First-principles data

1. Cu (space group Fm-3m), randomly placed Ta atoms on Cu sites, 5.8 per 100 lattice sites: GGA-PBEsol typical Ta–Ta nearest-neighbor distance 3.25 Å, typical nearest-neighbor distance from Ta to Cu 2.56 Å, typical Cu–Cu nearest-neighbor distance 2.50 Å